Simulation summary

Crystal & Space group & System & Theory & Remark & Result \\
\hline
mixed NH$_{2}$/NH$_{3}$-terminated AlN(0001), 3:1 NH$_{2}$:NH$_{3}$ over the top Al atoms & - & one impact of a neutral 25 eV Ar atom, impinging along the normal, lateral distances 0.88 Å to H raised 0.5 Å above the top and 0.77 Å to H raised 0.3 Å above the top, 0 K slab, depths referenced to the host's top atom (positive below, negative above) & r²SCAN molecular dynamics & one trajectory, not a mean & distance between the projectile and the closest atom at time 110.2 fs 2.21 Å; distance between the projectile and the closest atom at time 138.3 fs 1.99 Å; distance between the projectile and the closest atom at time 159.3 fs 2.40 Å; distance between the projectile and the closest atom at time 177.6 fs 2.52 Å; distance between the projectile and the closest atom at time 195.2 fs 3.21 Å \\
Rh & No. 225 & triangular Rh island of 15 atoms on the (111) surface, enclosed by square-microfacet (A) steps, one atom high on bulk lattice sites, without reconstruction, 6×6 slab supercell & DFT-PBEsol & - & WF 4.84 eV \\
single Ti adatom on diamond(111) passivated by one H per top-layer C atom & - & - & r²SCAN+rVV10 & - & nearest H neighbor distance in the transition-state geometry of the most favorable hop 2.54 Å; vertical distance above the clean surface's outermost atom at the saddle of the minimum-barrier hop 2.25 Å; net atomic charge from Bader analysis at the saddle of the easiest hop 0.10 e; size of the adatom's Hirshfeld spin moment at the activated state of the easiest hop 3.69 μ_B \\
non-crystalline Ga-Zn oxide of metal composition Ga:Zn = 5:1 & - & O atom (of a hydroxyl; neighbours Ga at 1.83 Å (which has 4 O), Ga at 2.06 Å (5 O); H at 0.973 Å; 0.97 Å from the defect) at interstitial H (charge +1; as a hydroxyl; nearest metals Ga at 2.4 Å, Zn at 2.6 Å, Ga at 2.6 Å, Zn at 3.1 Å and Ga at 3.1 Å) & LAK on r²SCAN geometries & such values missed their lab check; a learned potential made the glass; includes a lasting rearrangement of the glass; the sign means little, as η is near 1 & ¹⁷O C_Q -6.69 MHz; η$_{Q}$ 0.94 \\
non-crystalline In-Zn oxide of metal composition In:Zn = 1:5 & - & O atom (bonded to 5 Zn; to 4 Zn without the defect; 3.53 Å from the defect) at an O vacancy with one H 4.0 Å away (charge -1; as H on metal; the missing O was bonded to 4 Zn; the metals nearest to the vacant site are In at 1.9 Å, Zn at 2.0 Å, Zn at 2.0 Å, Zn at 2.0 Å and In at 3.2 Å) & DFT (r2SCAN) & such values missed their lab check; a learned potential made the glass; it may ionize in a larger cell; metals trap two of the electrons, and in HSE06 such forms are almost never as stable as charge +1 & ¹⁷O C_Q -2.70 MHz; η$_{Q}$ 0.09 \\
Ir(111), with a quarter layer of O in fcc hollows (2×2) & - & O atom (bonded to C; one of 2 alike) of intact adsorbed Co(CO)3(NO), coverage 0.98 per nm² & PBEsol ΔSCF on r²SCAN+rVV10 geometries & not checked against measurements; partly dissociated, with a bond stretched by over 18%; at best metastable, as a reacted form is lower & O 1s binding energy shift relative to O bonded to C in gas-phase Co(CO)$_{3}$(NO) (work function of the adsorbate-free surface added) -1.82 eV \\
corundum (Al$_{2}$O$_{3}$) & - & zinc incorporated on the aluminum sublattice, q = -1 & r²SCAN + T-matrix & not checked against measurements; the defect's scattering is probably a little low; a charged defect's resonance can depend on the cell's size & lowest phonon resonance frequency (sharp or broad resonance) in the scattering phase shifts 4.6 THz \\
aqueous [CeF5(H2O)2]⁻ ⇌ [CeF5(OH)]²⁻ + H2O + H⁺ & - & - & LC-ωPBE-D3(BJ)/SMD//B3LYP-D4 with no outer waters and a literature proton hydration energy & the same calculation in ωB97M-V/SMD missed its lab check; the method's mean absolute error on like measurements is 4.1 log units & acid dissociation constant (pKa) at 25 °C 8.9 \\
fluorinated monoclinic HfO$_{2}$($\bar{1}$11) surface (18.3 F/nm²) & - & surface F atom (bonded to Hf; 0.5 Å below the adsorbate-free surface's top heavy atom) beside intact adsorbed AsH3, at a coverage of 0.76/nm² & r²SCAN on r²SCAN+rVV10 geometries & the surface is metastable, as it has a lower form; a bond of the surface opens & ground-state Bader charge of F -0.68 e; net Bader charge of the core-ionized fluorine atom, core-hole charge included 0.04 e \\
clean ($\bar{1}$11)-oriented monoclinic ZrO$_{2}$ surface & - & surface O atom (bonded to 2 Zr, and to Ti of the adsorbate; 0.1 Å above the adsorbate-free surface's top heavy atom) beside reacted Ti(OiPr)4 (split into C9H21O3Ti (on O and Zr) and C3H7O (on Zr)), at a coverage of 0.56/nm² & r²SCAN ΔSCF on r²SCAN+rVV10 geometries & its lab check passed, but had no case like this; other products may be lower & O 1s binding energy (referenced to the vacuum level of the adsorbate-free surface, calibrated to one measured line) 534.97 eV; O 1s BE shift from the substrate signal -0.18 eV; initial-state contribution to the O 1s core-level shift relative to the substrate peak -0.15 eV; O 1s final-state shift vs. the substrate line -0.03 eV \\
1.5% biaxially tensile-strained SiO$_{2}$/Si(001) stack & - & Si atom (bonded to 1 H at 1.68 Å and 4 Si at 2.35 to 2.51 Å; bonded to the added H; 7.8 Å into the Si from the other interface) at interstitial H (charge -1; 8.8 Å into the Si from the interface) in a stack & r²SCAN ΔSCF on HSE06 geometries & atoms' shifts narrowly missed their lab check; one small model of the interface; the frozen core made Si's shifts 12% too large in test molecules & Si 2p BE shift vs. the same atom without the defect -0.46 eV \\
scission of SiH$_{3}$CH$_{3}$* into CH$_{3}$* and SiH$_{3}$* on Si-terminated MoSi$_{2}$ (112) in its tetragonal form, precovered with 19.4 Mo atoms per nm² & - & 1.24 nm² surface supercell & optB88-vdW//rev-vdW-DF2 & the same calculation in rev-vdW-DF2 missed its lab check on clean surfaces' barriers; the clean surface was searched harder than the layer; it binds differently on the clean surface & ΔE$_{TS}$ relative to the clean surface (gas-phase reference for both) -2.49 eV \\